At the r2SCAN meta-GGA level, Ta2S [Pbcm, orthorhombic] shows a Ta 5d electron count per atom (filled states) of 4.0, a tantalum 5d band centre (filled states only, Fermi level at zero) of -2.76 eV, a S 3p electron count per atom (filled states) of 4.4 and a sulfur 3p band centre (filled states only, Fermi level at zero) of -5.44 eV.

According to r²SCAN+U+rVV10, Fr3Mn2Br7 [I4/mmm, tetragonal] has an effective hole mass parallel to the ab plane of 4.6 m0 and an effective hole mass along the crystallographic c axis of 2.6 m0.

At the r2SCAN meta-GGA level, BaIr2Al5 [Immm, orthorhombic] shows a computed band gap of 0.00 eV.

According to r2SCAN meta-GGA, C15 HfW2 has a N_5d(EF) of Hf in states/(eV·Hf atom) of 0.27 and a N_5d(EF) of W in states/(eV·W atom) of 0.34.